DFT results

According to DFT (r2SCAN), HfCuSi2 (P4/nmm) has a mean atoms-in-molecules (AIM) charge on Hf of 1.52 e, a mean atoms-in-molecules (AIM) charge on Cu of -0.27 e and a mean atoms-in-molecules (AIM) charge on Si of -0.62 e.

According to DFT (r2SCAN), RbBa2TeO6 (P21/c) has a mean atoms-in-molecules (AIM) charge on Rb of 0.85 e, a mean atoms-in-molecules (AIM) charge on Ba of 1.62 e, a mean atoms-in-molecules (AIM) charge on Te of 3.42 e and a mean atoms-in-molecules (AIM) charge on O of -1.25 e.

At the r2SCAN+rVV10 level, Ag2TeSe (Cm) shows a mean atoms-in-molecules (AIM) charge on Ag of 0.22 e, a mean atoms-in-molecules (AIM) charge on Te of 0.02 e and a mean atoms-in-molecules (AIM) charge on Se of -0.46 e.

At the DFT (r2SCAN) level, barium zinc silicide (Ba<sub>3</sub>Zn<sub>2</sub>Si<sub>2</sub>) (C2/m, #12) shows a mean atoms-in-molecules (AIM) charge on Ba of 1.15 e, a mean atoms-in-molecules (AIM) charge on Zn of -0.50 e and a mean atoms-in-molecules (AIM) charge on Si of -1.23 e.

At the DFT (r2SCAN) level, MgHf2Co3 (P4/mmm) shows a mean atoms-in-molecules (AIM) charge on Mg of 1.55 e, a mean atoms-in-molecules (AIM) charge on Hf of 1.33 e and a mean atoms-in-molecules (AIM) charge on Co of -1.40 e.

According to r2SCAN+rVV10, cesium lanthanum actinium sulfide (Cs<sub>4</sub>LaAc<sub>3</sub>S<sub>8</sub>) (R-3m, #166) has a mean atoms-in-molecules (AIM) charge on Cs of 0.79 e, a mean atoms-in-molecules (AIM) charge on La of 1.94 e, a mean atoms-in-molecules (AIM) charge on Ac of 2.07 e and a mean atoms-in-molecules (AIM) charge on S of -1.41 e.

At the DFT (r2SCAN) level, barium silver palladium fluoride (BaAgPdF<sub>6</sub>) (P1, #1) shows a mean atoms-in-molecules (AIM) charge on Ag of 0.84 e, a mean atoms-in-molecules (AIM) charge on Ba of 1.74 e, a mean atoms-in-molecules (AIM) charge on Pd of 1.56 e and a mean atoms-in-molecules (AIM) charge on F of -0.69 e.

At the r2SCAN+rVV10 level, C5H5NO5S (P212121) shows a mean atoms-in-molecules (AIM) charge on C of 0.61 e, a mean atoms-in-molecules (AIM) charge on H of 0.14 e, a mean atoms-in-molecules (AIM) charge on O of -1.26 e, a mean atoms-in-molecules (AIM) charge on N of -1.24 e and a mean atoms-in-molecules (AIM) charge on S of 3.80 e.

At the DFT (r2SCAN) level, NiSbF (Pmmn, #59) shows a mean atoms-in-molecules (AIM) charge on Ni of 0.12 e, a mean atoms-in-molecules (AIM) charge on Sb of 0.60 e and a mean atoms-in-molecules (AIM) charge on F of -0.72 e.

At the DFT (r2SCAN) level, magnesium zirconium oxide (Mg<sub>2</sub>ZrO<sub>4</sub>) (C2/m, #12) shows a mean atoms-in-molecules (AIM) charge on Mg of 1.75 e, a mean atoms-in-molecules (AIM) charge on Zr of 2.68 e and a mean atoms-in-molecules (AIM) charge on O of -1.54 e.

At the DFT (r2SCAN) level, Y2MgSn2 (Immm) shows a mean atoms-in-molecules (AIM) charge on Y of 1.50 e, a mean atoms-in-molecules (AIM) charge on Mg of 1.31 e and a mean atoms-in-molecules (AIM) charge on Sn of -2.16 e.

According to DFT (r2SCAN), Y<sub>3</sub>Fe<sub>2</sub>Co<sub>7</sub> intermetallic (R-3m, #166) has a mean atoms-in-molecules (AIM) charge on Y of 1.54 e, a mean atoms-in-molecules (AIM) charge on Fe of -0.09 e and a mean atoms-in-molecules (AIM) charge on Co of -0.63 e.

At the r2SCAN+rVV10 level, thallium cadmium chloride (Tl<sub>3</sub>Cd<sub>2</sub>Cl<sub>7</sub>) (Pbam, #55) shows a mean atoms-in-molecules (AIM) charge on Tl of 0.75 e, a mean atoms-in-molecules (AIM) charge on Cd of 1.19 e and a mean atoms-in-molecules (AIM) charge on Cl of -0.66 e.

According to DFT (r2SCAN), V<sub>6</sub>W<sub>5</sub>Al intermetallic (Immm, #71) has a mean atoms-in-molecules (AIM) charge on V of 0.70 e, a mean atoms-in-molecules (AIM) charge on W of -0.92 e and a mean atoms-in-molecules (AIM) charge on Al of 0.41 e.

According to DFT (r2SCAN), SrPtAu<sub>11</sub> intermetallic (C2/m, #12) has a mean atoms-in-molecules (AIM) charge on Sr of 1.53 e, a mean atoms-in-molecules (AIM) charge on Pt of -0.22 e and a mean atoms-in-molecules (AIM) charge on Au of -0.12 e.

According to DFT (r2SCAN), scandium plutonium sulfide (Sc<sub>3</sub>PuS<sub>6</sub>) (P2<sub>1</sub>/m, #11) has a mean atoms-in-molecules (AIM) charge on Sc of 1.88 e, a mean atoms-in-molecules (AIM) charge on Pu of 1.83 e and a mean atoms-in-molecules (AIM) charge on S of -1.25 e.